Computed values

Task: estimate the PBEsol result for the band of the wag of NH2 bonded to Si (mixed with the Si-N stretch of NH2 bonded to Si; the lower in wavenumber of 2 such; one mode per cell) at the reacting site after the step N-H* + MoO2Cl2 → N-MoO2Cl* + HCl on Si(100)-(2×1), with one NH2 and one H on each dimer, and every NH2 on the same side of the row (1.2 nm² cell) (remark: not checked against measurements; the product may have lower forms).
Answer: infrared intensity (per cell, field normal to the surface) 47 km/mol

Task: estimate the PBEsol result for the band of the O-H stretch of OH bonded to Hf and Si (one mode per cell) at the reacting site before the step O-H* + (O)2HfCl2* → (O)3HfCl* + HCl (earlier: HfCl4 binds at O-H and loses Cl as HCl, then the grafted group loses Cl as HCl to another O-H) on OH-terminated amorphous SiO₂ (4.1 OH nm⁻²) (supercell cross-section 1.5 nm²) (remark: not checked against measurements; one small patch, and a learned potential made the glass; rough, from few k-points).
Answer: infrared intensity (per cell, summed over both in-plane directions) 69 km/mol